First-principles data

1. Cl3IO8Rb4 (#44): r2SCAN meta-GGA me* 0.90 m0
2. MoPt2 (#12): TPSS N(E) within ~0.4 eV of EF 0.599 states/eV per atom
3. Mg2NiRhSb2 (#15), substitutional Si on the Sb site, 1 out of 8: r2SCAN meta-GGA a-axis length 8.466 Å, b-axis length 12.42 Å, c lattice constant 5.946 Å, average bond length at the dopant site (10 nearest neighbors) 2.726 Å, relative variation of the volume per atom -1.858 %
4. D022 niobium trialuminide, substitutional Pt on the Nb site, 1 out of 9: SCAN N(E) within ~0.4 eV of EF 0.166 states/eV per atom
5. Bi2CuU (#129), (100) face, 4.5 Å thick film: mTASK (remark: not the ground state) workfunction 3.71 eV
6. AlC3Nb6Si2 (#63): r2SCAN+rVV10 (remark: doubtful: the average over energy may be far from the value at the Fermi level itself, and can even change the other way) N(E) within ~0.4 eV of EF 0.373 states/eV per atom
7. Ti3Nb2C4 (C2/m), Si substituting for C (next to 1 Nb and 5 Ti), 1 in 12: GGA-PBEsol substitution energy E_sub 3.02 eV
8. Ge3Se4 (#12), (110) face, 3.6 Å thick film: DFT-LDA workfunction 4.72 eV
9. C3Mo4Ta2 (#12), neutral C vacancy (next to 2 Mo and 4 Ta), 27-atom simulation cell, with respect to the elemental phases: rMS-RPBEl (remark: doubtful: it includes the strain energy of another functional's geometry) formation enthalpy 2.01 eV
10. Ca2MnN3 (#2): r2SCAN meta-GGA (remark: doubtful; without LO-TO splitting) highest phonon wavenumber at q = 0 (without LO–TO splitting) 877 cm-1
11. gadolinium disulfide (#14): GGA-PBEsol average volume per atom 19.7 Å³ per atom
12. CrGaAl2 (I4/mmm), neutral Al-on-Ga antisite, 32-atom cell: HISS N(E) within ~0.4 eV of EF 0.212 states/eV per atom, total magnetization of the cell 0.040 μ_B, largest on-site spin moment 3.538 μ_B